DFT results

formula & space group & system & theory & remark & result \\
\hline
Sc7Ge2Te2 & Imm2 & gap: HSE06, wavelength: 365, period: 100, width: 30, height: 150 & Meep, on PBEsol & - & polarization extinction ratio (PER) of the wire grid at 365 nm 23.6 dB; optical transmission through the wire-grid polarizer (WGP) at 365 nm 66 % \\
MgGa2SnN4 & Pmn21 & - & r2SCAN & - & ρ$_{calc}$ 5.59 g/cc; energy relative to competing phases 21 meV per atom; energy of cohesion 4.28 eV per atom \\
Ga$_8$GeO$_{14}$ & Pmc2$_1$ & - & HSE06 & - & calculated band gap E$_g$ 3.39 eV \\
LaMoO3 & Pnma & - & Boltzmann equation in r2SCAN+U+rVV10 & without scattering by spins & lowest directional κ$_L$ at room temperature (r2SCAN+U, phonon BTE) 5.20 W m⁻¹ K⁻¹; lattice thermal conductivity anisotropy κ$_{max}$/κ$_{min}$ at room temperature (r2SCAN+U, BTE) 1.08; Tr(κ$_{ph}$)/3 at room temperature from the phonon Boltzmann equation at the r2SCAN+U level 5.41 W m⁻¹ K⁻¹; orientationally averaged lattice contribution to the thermal conductivity for a crystallite size of 20 nm at room temperature (vdW-corrected r2SCAN+U) 2.48 W m⁻¹ K⁻¹ \\
tilasite (CaMgAsO$_4$F) & - & - & r2SCAN & - & magnetic moment 0.00 Bohr magnetons per atom \\
TeSe$_4$ & Cc & - & rev-vdW-DF2 & - & magnetic moment 0.00 Bohr magnetons per atom \\
monoclinic HfF$_4$ & - & - & r2SCAN with the gap of HSE06, with independent particles & - & k (film, λ = 193 nm) 0.00; thin-film refractive index (n) at λ = 193 nm 1.70 \\
Ag$_5$SbS$_4$ & Cc & - & r2SCAN+rVV10 & - & modulus of rigidity 14 GPa; Young's modulus E 37 GPa \\